[r²SCAN] O in an interstitial site at the coincidence boundary between TiSi2(001) (C54 phase) and TiN(111) (N-terminated), one solute atom per 1.38 nm², matched at 7:19 surface cells, rotated by 4.2°, TiN strained by -3.1% and -3.6%, with a the shortest axis and c the longest (remark: not checked against measurements; an idealized interface, with no sites tried inside the TiN): segregation energy for the energetically preferred site, interstitial solute in bulk TiSi2 as reference (negative = stable segregation) = -2.60 eV